Simulation summary

formula & space group & theory & result \\
\hline
Cu$_2$GePd & I-4m2 & r²SCAN & Ge quadrupolar coupling constant C$_Q$ (absolute value) 6.35 MHz; highest NQR transition frequency for Ge 1.06 MHz \\
MnRbSb & P4/nmm & r2SCAN+rVV10 & Mn quadrupolar coupling constant C$_Q$ (absolute value) 13.1 MHz; highest NQR transition frequency for Mn 3.93 MHz; main component V$_{zz}$ of the EFG tensor at Sb -0.41 ×10²¹ V/m²; electric field gradient asymmetry η at the antimony nucleus 0.00; Sb quadrupolar coupling constant C$_Q$ (absolute value) 5.39 MHz; highest NQR transition frequency for Sb 1.62 MHz \\
B$_3$MoNb & Cmcm & r²SCAN & Mo quadrupolar coupling constant C$_Q$ (absolute value) 2.21 MHz; highest NQR transition frequency for Mo 0.612 MHz \\
Li$_2$PtS$_2$ & Immm & r²SCAN & S quadrupolar coupling constant C$_Q$ (absolute value) 17.8 MHz; highest NQR transition frequency for S 9.22 MHz \\
BaNbO2N & P4/mmm & r²SCAN & Nb quadrupolar coupling constant C$_Q$ (absolute value) 148 MHz; highest NQR transition frequency for Nb 24.7 MHz; main component V$_{zz}$ of the EFG tensor at O -3.47 ×10²¹ V/m²; electric field gradient asymmetry η at the oxygen nucleus 0.47; O quadrupolar coupling constant C$_Q$ (absolute value) 2.15 MHz; highest NQR transition frequency for O 0.619 MHz \\
B$_4$MnVW$_2$ & Pmm2 & r²SCAN & Mn quadrupolar coupling constant C$_Q$ (absolute value) 10.0 MHz; highest NQR transition frequency for Mn 2.71 MHz \\
LaPd$_2$Sn & Pnma & r²SCAN & Pd quadrupolar coupling constant C$_Q$ (absolute value) 145 MHz; highest NQR transition frequency for Pd 38.9 MHz; main component V$_{zz}$ of the EFG tensor at Sn 10.8 ×10²¹ V/m²; electric field gradient asymmetry η at the tin nucleus 0.46 \\
BaCe$_2$S$_5$Zn & I4/mcm & r²SCAN & Zn quadrupolar coupling constant C$_Q$ (absolute value) 8.36 MHz; highest NQR transition frequency for Zn 2.51 MHz \\
L12 MnZn$_3$ & Pm-3m & r²SCAN & Zn quadrupolar coupling constant C$_Q$ (absolute value) 9.47 MHz; highest NQR transition frequency for Zn 2.84 MHz \\
AlCuSc$_2$ & Amm2 & r²SCAN & Al quadrupolar coupling constant C$_Q$ (absolute value) 10.6 MHz; highest NQR transition frequency for Al 3.18 MHz \\
CuO$_5$PuSr & C2/c & r2SCAN+U & Cu quadrupolar coupling constant C$_Q$ (absolute value) 53.1 MHz; highest NQR transition frequency for Cu 26.8 MHz \\
La$_2$PdPt$_3$Sb$_4$ & P-4m2 & r²SCAN & Pd quadrupolar coupling constant C$_Q$ (absolute value) 37.8 MHz; highest NQR transition frequency for Pd 11.4 MHz \\
In$_2$Ni$_9$Ta & P4/mmm & r²SCAN & In quadrupolar coupling constant C$_Q$ (absolute value) 10.4 MHz; highest NQR transition frequency for In 1.73 MHz \\
Al$_4$Au$_3$InLa$_2$ & P-4m2 & r²SCAN & In quadrupolar coupling constant C$_Q$ (absolute value) 276 MHz; highest NQR transition frequency for In 46.0 MHz \\
AuGaN$_2$Ti$_4$ & P-6m2 & r²SCAN & N quadrupolar coupling constant C$_Q$ (absolute value) 0.036 MHz; highest NQR transition frequency for N 0.027 MHz \\
C$_4$H$_9$Li$_2$MoNO$_9$ & C2/m & r2SCAN+U+rVV10 & N quadrupolar coupling constant C$_Q$ (absolute value) 3.49 MHz; highest NQR transition frequency for N 2.99 MHz \\
Co$_2$PdZr$_2$ & P4/mbm & r²SCAN & Co quadrupolar coupling constant C$_Q$ (absolute value) 43.0 MHz; highest NQR transition frequency for Co 9.10 MHz; main component V$_{zz}$ of the EFG tensor at Pd 9.53 ×10²¹ V/m²; electric field gradient asymmetry η at the palladium nucleus 0.00; Pd quadrupolar coupling constant C$_Q$ (absolute value) 152 MHz; highest NQR transition frequency for Pd 45.6 MHz \\
K2LiMgCl5 & Cmc21 & r2SCAN+rVV10 & Mg quadrupolar coupling constant C$_Q$ (absolute value) 5.75 MHz; highest NQR transition frequency for Mg 1.64 MHz \\
AlAu$_4$Zn & C2/c & r²SCAN & Al quadrupolar coupling constant C$_Q$ (absolute value) 3.05 MHz; highest NQR transition frequency for Al 0.898 MHz \\
KNa4CuO2S & P4/mmm & r²SCAN & S quadrupolar coupling constant C$_Q$ (absolute value) 6.66 MHz; highest NQR transition frequency for S 3.33 MHz \\
tavorite lithium cobalt fluorosulfate & - & r2SCAN+U & S quadrupolar coupling constant C$_Q$ (absolute value) 1.78 MHz; highest NQR transition frequency for S 0.893 MHz; main component V$_{zz}$ of the EFG tensor at F 7.30 ×10²¹ V/m²; electric field gradient asymmetry η at the fluorine nucleus 0.71 \\
CrSe$_4$SnZn & Imma & r²SCAN & Cr quadrupolar coupling constant C$_Q$ (absolute value) 1.61 MHz; highest NQR transition frequency for Cr 0.852 MHz; main component V$_{zz}$ of the EFG tensor at Sn -1.74 ×10²¹ V/m²; electric field gradient asymmetry η at the tin nucleus 0.10 \\
C$_2$TaZr & P4/mmm & r²SCAN & Ta quadrupolar coupling constant C$_Q$ (absolute value) 583 MHz; highest NQR transition frequency for Ta 125 MHz \\
AlPt$_2$SbTi$_2$ & I-42d & r²SCAN & Al quadrupolar coupling constant C$_Q$ (absolute value) 0.678 MHz; highest NQR transition frequency for Al 0.203 MHz; main component V$_{zz}$ of the EFG tensor at Sb 0.95 ×10²¹ V/m²; electric field gradient asymmetry η at the antimony nucleus 0.00; Sb quadrupolar coupling constant C$_Q$ (absolute value) 12.4 MHz; highest NQR transition frequency for Sb 3.73 MHz \\